Simulation summary

Formula & Space group & Case & Method & Remark & Result \\
\hline
transition state of the gas-phase ligand exchange Ru(acac)2(CO)2 + AlH3 → RuH(acac)(CO)2 + AlH2(acac) & - & singlet path, step 1 of 2; acac: acetylacetonate & ωB97X-V & - & imaginary-mode wavenumber (magnitude) 274 cm^-1; sum of Hirshfeld atomic charges Σq over the fragment from reactant 1 0.28 e \\
WSi2 & I4/mmm & interstitial W & RPBE + transition-state theory with r2SCAN vibrations & the same calculation in r2SCAN missed its lab check on diffusion in compounds; its lowest form is W on Si's site plus Si interstitial; a lower path may exist & log₁₀(D$_d$ / cm² s⁻¹) of the defect itself at 300 °C, perpendicular to the c axis -15.6 \\
ZrI$_2$ at Al-terminated ZrAl$_3$(110) (D0₂₃ phase) & - & - & rev-vdW-DF2 & - & q$_{Bader}$(ads) -0.02 e; Δφ on adsorption at 1.47 nm² per adsorbate 0.22 eV; upper end of the adsorbate's harmonic vibrational spectrum 205 cm^-1 \\
amorphous indium zinc oxide with an atomic In:Zn ratio of 1:5 & - & Zn atom (bonded to 4 O; 3.86 Å from the defect) at an O vacancy holding one H (charge +1; as H on metal; the missing O was bonded to 4 Zn; nearest metals Zn at 1.9 Å, Zn at 2.0 Å, Zn at 2.1 Å, Zn at 2.1 Å and Zn at 3.5 Å) & r2SCAN meta-GGA & not checked against measurements; a learned potential made the glass; without the cell's charged background, about 0.2 eV higher per unit of positive charge; with the core hole its sign may differ & initial-state Zn 1s binding energy relative to the average for zinc in the defect-free film 0.05 eV; initial-state contribution to the Zn 1s binding energy shift, referenced to the same atom with no defect present 0.15 eV \\
aqueous H$_2$O$_2$/H$_3$O⁺ oxidation of the In-As bond in the InAs model cluster In(OH)$_2$(H$_2$O)-AsH$_2$ & - & 3 further explicit waters, etchant at 1 mol/L, its parts already together, a second alternative to the lowest path found, multistep oxidation & LC-ωPBE-D3(BJ)/SMD//B3LYP-D4 & this method missed its lab check; the metal has fewer neighbors than in many solids, so may react far more easily than its film; the metal may hold too few waters; ωB97M-V's barriers on metals are below measured ones & Gibbs energy of activation at 25 °C taken as the largest increase from the reactants or any preceding minimum 137.2 kJ/mol \\
adsorbate-free In$_2$O$_3$(111) in the bixbyite structure & - & Cl atom (bonded to 2 In of the surface) of reacted ZrCl4 (split into Cl3Zr (on In and O) and Cl (on In)), adsorbate coverage of 0.56 per nm² & PBEsol ΔSCF on r2SCAN+rVV10 geometries & its lab check passed, but had no case like this; other products may be lower & Cl 2p3/2 BE (vs. E$_{vac}$ of the adsorbate-free surface, one-point calibration to experiment) 203.37 eV \\
gas-phase oxidative addition Ru(PhEt) + H2S → RuH(PhEt)(SH) & - & PhEt: ethylbenzene & PW6B95-D3(BJ)//ωB97X-D3(BJ) (ωB97X-V for some structures) & the same calculation in ωB97M-V missed its lab check on activation energies & Δ‡H at 298 K (triplet PES, referenced to separated reactants) -83.6 kJ/mol \\
amorphous gallium zinc oxide with an atomic Ga:Zn ratio of 1:2 & - & Zn atom (bonded to 4 O; 3.87 Å from the defect) at an O vacancy (charge +2; the missing O was bonded to 4 Zn; nearest metals Zn at 2.4 Å, Zn at 2.5 Å, Zn at 2.7 Å, Zn at 2.8 Å and Zn at 3.2 Å) & HSE06 on r2SCAN geometries & such values missed their lab check; a learned potential made the glass & ⁶⁷Zn C_Q 32.1 MHz \\
bare α-quartz SiO2(0001), closed by siloxane bridges & - & etch step (*O)2SiF2 + HF(g) → (*O)SiF3 + *OH (HF breaking the Si-O back bond; once the site has reacted with 2 HF), 1.44 nm² cell & rev-vdW-DF2//r2SCAN+rVV10 & not checked against measurements & adsorption energy ΔE$_{ads}$ of the unreacted species (more negative = more strongly bound) -0.23 eV; relative energy of the product (separated reactants = 0) -0.31 eV; ΔE$_r$ for the best of the sites examined (separated reactants to product) -0.55 eV \\
diamond (Fd-3m) with 0.781% of the C atoms replaced by Bi (1.4×10²¹ cm⁻³) & - & periodic dopants in the neutral charge state, lattice vectors of the r2SCAN-relaxed undoped host, spin-orbit effects omitted & HSE06 on r2SCAN geometries & not checked against measurements; its carriers are neither clearly free nor bound & calculated doped-minus-undoped band gap difference using the host-like band edges -0.341 eV \\
amorphous indium gallium oxide with an atomic In:Ga ratio of 1:2 & - & H atom (of a hydroxyl; nearest O at 0.976 and 2.05 Å; its O has Ga at 1.92 Å (which has 4 O), In at 2.13 Å (6 O)) at interstitial H (charge +1; as a hydroxyl; nearest metals Ga at 2.5 Å, In at 2.6 Å, Ga at 2.7 Å, Ga at 2.8 Å and In at 3.2 Å) & r2SCAN meta-GGA & such values missed their lab check, which had only other elements; a learned potential made the glass & C_Q(²H) 0.260 MHz; electric-field-gradient (EFG) asymmetry η 0.08 \\
amorphous In-Ga-Zn oxide (In:Ga:Zn = 5:1:6) & - & Zn atom (neighbours O at 1.92, 2.00 and 2.01 Å; H at 1.56 Å; nearest metal In at 2.89 Å; 1.56 Å from the defect) at interstitial H (charge -1; as H on metal; nearest metals Zn at 1.6 Å, In at 2.0 Å, Zn at 2.4 Å, Zn at 2.6 Å and Zn at 3.2 Å) & r2SCAN meta-GGA & such values missed their lab check; a learned potential made the glass; usually not the lowest form at this charge; includes a lasting rearrangement of the glass & ⁶⁷Zn C_Q -23.2 MHz; electric-field-gradient (EFG) asymmetry η 0.50 \\
alpha-Al2O3 & R-3c & Ca on Al's site next to a vacancy of Al, in its lowest form at each charge & DD-r2SCAN & not checked against measurements & Ω$_{rel}$ for q = -3 with E$_F$ at the valence-band maximum 18.3 Å3; V$_{rel}$ (q = -3, E$_F$ = CBM) -5.9 Å3 \\
Cu & No. 225 & ordered substitutional alloy with Ru occupying 1/16 of the Cu sites, Cu$_{15}$Ru, no net charge, symmetry Im-3m, stretched along [110], other stresses zero & r2SCAN meta-GGA & run without spin, though a magnetic state lies lower at the highest stress & E$_{strain}$ at tensile strain ε = 10% 27.0 meV atom⁻¹ \\
amorphous In-Ga-Zn oxide (In:Ga:Zn = 3:1:1) & - & Zn atom (neighbours O at 1.91, 1.99 and 2.00 Å; H at 1.62 Å; nearest metal In at 3.01 Å; 1.62 Å from the defect) at an O vacancy with one H 3.9 Å away (charge -1; as H on metal; the missing O was bonded to 2 In and 1 Zn; the metals nearest to the vacant site are Ga at 1.1 Å, Zn at 1.8 Å, Zn at 2.0 Å, In at 3.3 Å and Zn at 3.4 Å) & r2SCAN meta-GGA & not checked against measurements; a learned potential made the glass; it may ionize in a larger cell; metals trap two of the electrons, and in HSE06 such forms are almost never as stable as charge +1; without the cell's charged background, about 0.2 eV higher per unit of positive charge; with the core hole its sign may differ & initial-state Zn 1s binding energy relative to the average for zinc in the defect-free film 0.43 eV; initial-state contribution to the Zn 1s binding energy shift, referenced to the same atom with no defect present 0.40 eV \\
W self-diffusion along the Σ3 (112)[1-10] symmetric tilt grain boundary in bcc W & - & - & r2SCAN meta-GGA & this method missed its lab check & E$_f$(V_W) 3.13 eV; self-interstitial formation energy E$_f$^SIA of W 7.57 eV \\
4-layer MoSe$_2$ slab with an AbA-CaC-AcA-CbC stacking sequence & - & anion positions in capital letters, lowest atomic plane first & optB86b-vdW & not checked against measurements; sensitive to the choice of valence shells & interlayer binding energy E$_b$ per interface 25.09 meV/Å² \\
(20-25) symmetric tilt grain boundary about the [1-210] axis in hcp Hf & - & - & LAK + Landauer transport & the same calculation in r2SCAN missed its lab check; a lower structure may exist & specific resistance 1.57 fΩ m²; mean electron reflection probability 46.0 %; area-normalized Landauer conductance 0.2928 ×10¹⁵ S/m² \\
amorphous indium zinc oxide with an atomic In:Zn ratio of 1:2 & - & O atom (of a hydroxyl; neighbours Zn at 1.96 Å (which has 4 O), Zn at 2.18 Å (5 O), In at 2.28 Å (6 O); H at 1.000 Å; 1.0 Å from the defect) at interstitial H (charge -1; as a hydroxyl; nearest metals Zn at 2.5 Å, Zn at 2.7 Å, In at 2.8 Å, Zn at 2.8 Å and In at 3.1 Å) & r2SCAN ΔSCF & a learned potential made the glass; it may ionize in a larger cell; metals trap two of the electrons, and in HSE06 such forms are almost never as stable as charge +1; includes a lasting rearrangement of the glass; without the cell's charged background, about 0.2 eV higher per unit of positive charge & O 1s core-level shift (CLS) from the mean O binding energy in the pristine film 1.23 eV \\
reaction Co(iPr-amd)2(g) + 4 SiH2Cl2(g) → CoSi2(s) + 2 SiHCl3(g) + 4 CH3CCH(g) + 2 CH3CN(g) + 8 H2(g) + N2(g) + 2 HCl(g) & - & iPr-amd: N,N'-diisopropylacetamidinate & optB88-vdW//rev-vdW-DF2 & this method missed its lab check, putting depositions too far uphill & electronic energy change of the reaction, ΔE 12.46 eV; reaction free energy at 200 °C with each gas at 1 bar 0.86 eV; reaction free energy at 300 °C with each gas at 1 bar -1.14 eV; reaction free energy at 400 °C with each gas at 1 bar -3.14 eV \\
clean cubic TaN(100) in a distorted geometry & - & Cl atom (in Cl2In; bonded to In, and to Ta of the surface; one of 2 alike) of reacted InCl3 (split into Cl2In (on Ta) and Cl (on Ta)), adsorbate coverage of 0.65 per nm² & RPBE ΔSCF on r2SCAN+rVV10 geometries & not checked against measurements; the thin slab distorts; the surface is metastable, as it has a lower form; the slab is probably too thin, so it may be 0.4 eV off; other products may be lower & ΔBE(Cl 2p3/2) vs. Cl bonded to In in InCl$_3$(g) (adsorbate-free surface work function Φ added) -3.91 eV \\
CO$_2$_ads on rhodium (100) & - & - & rev-vdW-DF2 & this method missed its lab check on binding energies & harmonic Gibbs free energy of adsorption at 10 Pa and 200 °C 0.73 eV; harmonic Gibbs free energy of adsorption at 10 Pa and 300 °C 0.97 eV; harmonic Gibbs free energy of adsorption at 10 Pa and 400 °C 1.22 eV \\
B4 ZnO & - & H$_{i}$–F$_{O}$, μ$_{tot}$(q = +1) = 1 μB, μ$_{tot}$(q = 0) = 0 μB & r2SCAN meta-GGA & one charge is never the lowest (negative U); the pair isn't bound at some charges; one vibration describes it poorly; from an extrapolated curve; such barriers missed their lab check, and real ones can be far lower & Marcus activation energy for electron capture by the defect in charge state +1 0.01 eV; Marcus barrier height for hole trapping at the defect with charge 0 0.05 eV \\
C substituting for O, with H added, near the a-Al$_2$O$_3$/a-InGaZn$_4$O$_7$ interface & - & d$_{int}$ = 6.6 Å (in a-InGaZn$_4$O$_7$, from interface #1) & TASK & one site in one model; a metastable level in HSE06; the glass itself may hold the carrier; includes a wider rearrangement of the stack; the same calculation in HSE06 missed its lab check & (+4/+3) charge transition level above the VBM of amorphous InGaZn$_4$O$_7$ 0.50 eV \\
free-standing Hf$_{0.5}$Zr$_{0.5}$O$_2$ slab (parent phase: monoclinic P21/c, orientation: (111), cation layers: 6) & - & Hf and Zr in alternate planes, bare, doped with 1 Ge for Hf per 49 Å² cell, dopants in the second cation layer & r2SCAN on r2SCAN+rVV10 geometries & not checked against measurements & solution energy E$_{sol}$ of Ge from rutile-type GeO$_2$, with release of monoclinic HfO$_2$ 0.689 eV per Ge; dopant-induced shift in the vacuum-level step ΔE$_{vac}$ (dopant side minus far side) 0.14 eV \\
bare Si(111), with adatoms and rest atoms (2×2) & - & one impact of a neutral 25 eV Ar atom, incident along the normal, on a line that passes 1.28 Å from Si 1.3 Å below the top and 1.35 Å from Si 1.8 Å below the top, slab at 0 K, depths below the host's highest atom, negative above it & r2SCAN molecular dynamics & one trajectory, not a mean & projectile–nearest-atom separation at 1.2 fs 3.78 Å; projectile–nearest-atom separation at 7.1 fs 3.17 Å; projectile–nearest-atom separation at 13 fs 2.60 Å; projectile–nearest-atom separation at 19.2 fs 2.09 Å; projectile–nearest-atom separation at 25.9 fs 1.76 Å; projectile–nearest-atom separation at 27.4 fs 1.75 Å \\
reaction Cu(dmap)2(g) + [AlCl3]2(g) + 3 H2(g) → CuAl2(s) + Hdmap(g) + CH3N(CH3)CH2C(CH3)O(g) + 6 HCl(g) & - & Hdmap: 1-dimethylamino-2-propanol, dmap: 1-dimethylamino-2-propoxide & ωB97M(2) with measured sublimation enthalpies and rev-vdW-DF2's formation energy of the solid & the same calculation in ωB97M-V missed its lab check & change in enthalpy on reaction, ΔH, at 298 K 6.63 eV \\
near-interface Si dangling bond with three C neighbours at nitrided SiO$_2$ on the (0001) and (000-1) faces of 4H-SiC & - & 0.7 Å into the 4H-SiC from interface 1, the Si face, (0001), of 4H-SiC against nitrided SiO2, total charge 0, reaction: Si-F + H2O → Si-OH + HF & RPBE & one path at one site in one model; an end point may not be fully relaxed; not checked against measurements & reverse energy barrier 1.78 eV \\
monoclinic HfO$_2$ & No. 14 & N$_{i}$–Nb$_{Hf}$, charge -1, spin 1/2, about C1 symmetry, nucleus: Hf with 7 O at 2.05 to 2.24 Å, 4.09 Å from the atom with the most spin & DD-PBE0 on HSE06 geometries & hardly checked against measurements for such a metal; this charge is never the stable one; the isotropic part lacks core polarization & A$_{iso}$(¹⁷⁷Hf) 5.90 MHz; dipolar ¹⁷⁷Hf hyperfine coupling constant T (A∥ = a$_{iso}$ + 2T) 0.55 MHz \\
GaN & No. 216 & (111)[11-2] shear loading, all other σ$_{ij}$ = 0 & r2SCAN meta-GGA & - & ε$_⊥$ (normal to the slip plane) at shear strain γ = 42% -2.4 %; ε$_⊥$ (normal to the slip plane) at shear strain γ = 45.5% -2.6 %; ε$_⊥$ (normal to the slip plane) at shear strain γ = 49% -2.8 %; ε$_⊥$ (normal to the slip plane) at shear strain γ = 52.5% -3.1 % \\
amorphous 5:1:3 indium-gallium-zinc oxide & - & In atom (bonded to 5 O; 3.66 Å from the defect) at an O vacancy holding one H (charge +1; as H on metal; the missing O was bonded to 2 In and 2 Zn; nearest metals In at 1.9 Å, Zn at 2.0 Å, Zn at 2.4 Å, In at 2.6 Å and Ga at 3.5 Å) & r2SCAN meta-GGA & not checked against measurements; a learned potential made the glass; without the cell's charged background, about 0.2 eV higher per unit of positive charge; with the core hole its sign may differ & initial-state In 1s binding energy relative to the average for indium in the defect-free film 0.03 eV; initial-state contribution to the In 1s binding energy shift, referenced to the same atom with no defect present -0.05 eV \\
Sn adatom on bare ZrN(100) & - & - & RPBE & the same calculation in r2SCAN+rVV10 missed its lab check on metal adatoms; the program warned about an electronic state & E$_{ads}$ (vs. isolated atom, negative = bound) -2.870 eV \\